compound & space group & case & theory & remark & result \\
\hline
PdNiSi4 & R-3m & - & PBEsol & doubtful: it includes the strain energy of another functional's geometry & E$_f$ -0.33 eV per atom \\
rhombohedral IrCo & R$\bar{3}$m, No. 166 & - & r²SCAN & - & net magnetic moment μ 0.00 μB per atom \\
cubic CoCu & Fd$\bar{3}$m, No. 227 & - & WC & doubtful: it includes the strain energy of another functional's geometry & energy difference ΔE with respect to the R$\bar{3}$m ordered configuration -4.773 meV atom⁻¹ \\
GaIn5N6 & P3m1 & +1.2% uniaxial strain along [0001] & PBEsol & - & cell volume per atom 14.9 Å³/atom \\
trigonal VGe$_2$Sb & P3m1, No. 156 & - & LDA & doubtful: it includes the strain energy of another functional's geometry & E$_f$ 0.30 eV per atom \\
AgAuSn8 & C222 & - & PW91 & - & E$_f$ 0.01 eV per atom \\
monoclinic Cr$_2$HfO$_5$ & C2/c, No. 15 & - & PBE+U & - & E$_f$ -2.90 eV per atom \\
trigonal hafnium silicate & P$\bar{3}$m1, No. 164 & - & PBEsol & - & electron effective mass 0.81 m_0 \\